{"compound": "SrCa2Mg9", "space_group": "R-3m, rhombohedral", "system": "point defect Sr_Mg^{0} (site 2 of 3), 48-atom host supercell", "method": "hybrid DFT (HSE06)", "D(E) averaged from about 0.4 eV below to about 0.4 eV above EF [states/eV per atom]": 0.513}
{"compound": "Rb2KCu3P2", "space_group": "R-3m, rhombohedral", "method": "PET-OMAD-S (machine-learned potential)", "incompressibility [GPa]": 25}
{"compound": "SrGa2S2Se2", "space_group": "Cccm", "system": "neutral S-on-Se antisite, 42-atom cell, from the pure elements", "method": "DFT (r2SCAN)", "formation enthalpy [eV]": -0.3}
{"compound": "Pd3CuO6", "space_group": "Cmmm, orthorhombic", "system": "point defect Cu_i^{0}, pure-element reservoirs, 30-atom supercell", "method": "BEEF-vdW", "remark": "doubtful: it includes the strain energy of another functional's geometry", "formation enthalpy [eV]": 1.5}